gas-phase dissociation SnMe3(NSi2H6) → SnMe3 + NSi2H6
functional: PBE0-D3(BJ)//ωB97X-D3(BJ)
remark: not checked against measurements
bond dissociation energy at 0 K: 3.64 eV

gas-phase MgF₂ fragmenting into MgF and atomic fluorine
functional: B2GP-PLYP-D3(BJ)//ωB97X-D3(BJ)
remark: not checked against measurements
bond dissociation energy at 0 K: 5.92 eV

gas-phase dissociation Sn(NEtMe)2 → Sn(NEtMe) + NEtMe
functional: r2SCAN-D4//ωB97X-D3(BJ)
remark: not checked against measurements
bond dissociation energy at 0 K: 2.35 eV

gas-phase dissociation Ir(acac)(C4H6) → Ir(acac) + 1,3-C4H6, acac: acetylacetonato, ligand: butadiene
functional: B2GP-PLYP-D3(BJ)//ωB97X-D3(BJ)
remark: not checked against measurements
bond dissociation energy at 0 K: 4.41 eV

gas-phase dissociation AuMe → Au + CH3
functional: B2GP-PLYP-D3(BJ)//ωB97X-D3(BJ)
remark: not checked against measurements
bond dissociation energy at 0 K: 2.63 eV

gas-phase RhF(OH) fragmentation yielding RhF and OH
functional: r2SCAN-D4//ωB97X-D3(BJ)
remark: not checked against measurements; an electronic state is unsure
bond dissociation energy at 0 K: 3.57 eV

the gas-phase dissociation RuBr(CO)2 → Ru(CO)2 + Br
functional: ωB97M-V//ωB97X-D3(BJ)
remark: not checked against measurements
bond dissociation energy at 0 K: 3.42 eV

the gas-phase dissociation [LiH]2 → LiH + LiH
functional: CCSD(T)//ωB97X-D3(BJ)
remark: not checked against measurements
bond dissociation energy at 0 K: 2.02 eV

gas-phase IrClBr fragmenting into IrCl and atomic bromine
functional: B2GP-PLYP-D3(BJ)//ωB97X-D3(BJ)
remark: not checked against measurements; includes a large, rough spin-orbit shift
bond dissociation energy at 0 K: 3.42 eV

gas-phase Mo(C₂H₄)(CO)₅ fragmentation yielding Mo(C₂H₄)(CO)₄ and CO
functional: ωB97M-V//ωB97X-D3(BJ)
remark: not checked against measurements
bond dissociation energy at 0 K: 1.39 eV

gas-phase CClI₃ fragmenting into CClI₂ and atomic iodine
functional: r2SCAN-D4//ωB97X-D3(BJ)
remark: not checked against measurements
bond dissociation energy at 0 K: 1.36 eV

the gas-phase dissociation HfCp(OMe) → HfCp + OCH3
functional: B2GP-PLYP-D3(BJ)//ωB97X-D3(BJ)
remark: not checked against measurements; spin-contaminated
bond dissociation energy at 0 K: 5.38 eV

gas-phase GeCl(OH)₃ fragmentation yielding GeCl(OH)₂ and OH
functional: CCSD(T)//ωB97X-D3(BJ)
remark: not checked against measurements
bond dissociation energy at 0 K: 4.48 eV

gas-phase MoO₂ClI fragmenting into MoO₂Cl and atomic iodine
functional: ωB97M-V//ωB97X-D3(BJ)
remark: not checked against measurements
bond dissociation energy at 0 K: 2.64 eV

gas-phase Sn(SiH₃)₄ fragmentation yielding Sn(SiH₃)₃ and SiH₃
functional: ωB97M-V//ωB97X-D3(BJ)
remark: not checked against measurements
bond dissociation energy at 0 K: 2.75 eV

gas-phase GaCl₂(OH) fragmentation yielding GaCl₂ and OH
functional: ωB97M-V//ωB97X-D3(BJ)
remark: not checked against measurements
bond dissociation energy at 0 K: 4.19 eV

gas-phase dissociation GeCl(OMe) → Ge(OMe) + Cl
functional: PBE0-D3(BJ)//ωB97X-D3(BJ)
remark: not checked against measurements
bond dissociation energy at 0 K: 4.30 eV

gas-phase fragmentation of N₂H₄ into two identical NH₂ units, parent molecule: hydrazine
functional: B2GP-PLYP-D3(BJ)//ωB97X-D3(BJ)
remark: not checked against measurements
bond dissociation energy at 0 K: 2.63 eV

gas-phase dissociation Cu(acac)(PF3) → Cu(PF3) + acac, acac: acetylacetonato
functional: r2SCAN-D4//ωB97X-D3(BJ)
remark: not checked against measurements
bond dissociation energy at 0 K: 4.61 eV

gas-phase dissociation InMe2(SiCl3) → InMe2 + SiCl3
functional: PBE0-D3(BJ)//ωB97X-D3(BJ)
remark: not checked against measurements
bond dissociation energy at 0 K: 2.73 eV

gas-phase dissociation HfF4(SMe2) → HfF3(SMe2) + F
functional: B2GP-PLYP-D3(BJ)//ωB97X-D3(BJ)
remark: not checked against measurements
bond dissociation energy at 0 K: 7.03 eV

gas-phase dissociation MoCp2(OH) → MoCp(OH) + Cp
functional: r2SCAN-D4//ωB97X-D3(BJ)
remark: not checked against measurements
bond dissociation energy at 0 K: 3.09 eV

gas-phase SnFCl₂ fragmenting into SnCl₂ and atomic fluorine
functional: CCSD(T)//ωB97X-D3(BJ)
remark: not checked against measurements
bond dissociation energy at 0 K: 2.86 eV

gas-phase dissociation AlMe3(AsH3) → AlMe3 + AsH3
functional: r2SCAN-D4//ωB97X-D3(BJ)
remark: not checked against measurements
bond dissociation energy at 0 K: 0.34 eV